Calculated properties

Compound, Symmetry, System, Functional, Remark, Result, measured
MgWO4, #14, -, DFT (LDA), -, formation energy -2.56 eV/atom, "MgWO4 (P2/c): formation enthalpy -345.2 kcal/mol, or -2.495 eV/atom (298 K)"
La2Zn2AsSbO2, #99, -, MACE-MPA-0 (machine-learned potential), without LO-TO splitting, highest zone-center phonon 421 cm-1, -
TaWMo, #38, -, SevenNet-0 (machine-learned potential), -, volume 16.7 Å³/atom, -
Li2TiF6, P-31m, +1.12% shear strain between [0001] and [1-100], HSE06+BSE, -, binding energy of the lowest direct exciton 3.316 eV; energy of the lowest bright exciton 4.792 eV; refractive index at 589 nm with excitons 1.666, -
Pd2Cu2InSn, #107, -, DFT-PBEsol, without LO-TO splitting, highest zone-center phonon 212 cm-1, -
InAl4P5, #160, -, r2SCAN+SOC, -, calculated smallest direct gap 2.444 eV, -
SrCaRh3Zn, R3m, -, DFT-PBEsol, -, density of states within about 0.4 eV of the Fermi level 0.881 states/eV per atom; highest zone-centre vibration of the computed cell 243.0 cm⁻¹; energy of mixing from Sr2Rh3Zn and Ca2Rh3Zn in the R-3m structure 8.261 meV/atom, -
W3NbSi8, #123, -, DFT-r2SCAN, -, resistivity at 300 K 20.5 μΩ cm, -
BeCdPb2Bi4, I-4, -, DFT-PBEsol, without LO-TO splitting, highest zone-center phonon 430 cm-1, -
Ti, P6/mmm, +1.5% uniaxial strain along [0001], PET-MAD-S 1.6 (machine-learned potential), -, lowest optical phonon at the zone centre (negative if imaginary) 132.9 cm⁻¹, -
BaSiN2, #122, +1.6% equibiaxial strain in (110), DFT-HSE06, without LO-TO splitting, highest zone-center phonon 997 cm-1, -
Ta5Ru, #65, uniaxial strain ε = +3% along [100], DFT-r2SCAN, -, lattice constant a 4.788 Å; lattice constant b 13.57 Å; lattice constant c 3.198 Å; density 16.07 g/cm³; mean distance to the nearest neighbour 2.742 Å; shortest distance from Ru to its first shell of neighbours 2.709 Å, -
V3Zn6Al2Ga, #12, -1.5% equibiaxial strain in (001), DFT-r2SCAN, -, "density of states within about 0.4 eV of the Fermi level 0.321 states/eV per atom; energy relative to the unstrained cell 5.881 meV/atom; mean in-plane stress, positive in tension -4.793 GPa", -
In5Ge, P2/m, -, SG4, -, density of states within about 0.4 eV of the Fermi level 0.443 states/eV per atom, -
CoAuIn3, #156, 9 GPa, MS2, -, volume 17.9 Å³/atom, -
Hf2TiSSe5, #156, -, DFT (LDA), doubtful: it includes the strain energy of another functional's geometry, formation energy -1.30 eV/atom, -